Calculated properties

HISS predicts that Ga-site Ti near the a-Al₂O₃/a-InGa₃Zn₂O₈ interface (0.4 Å into the amorphous InGa3Zn2O8 from interface 1, at a site bonded to 4 O, Fermi level at the VBM of amorphous InGa3Zn2O8, against hcp Ti and α-Ga) (remark: one site in one model; a hybrid's energy for a metal is a doubtful reference; not checked against measurements) has a defect formation energy in charge state +1 of -6.98 eV and a defect formation energy in charge state 0 of -3.16 eV.